ordered Sn$_{0.6}$Si$_{0.4}$ (R$\bar{3}$m, rhombohedral); r2SCAN meta-GGA; atomic volume 28.7 Å3/atom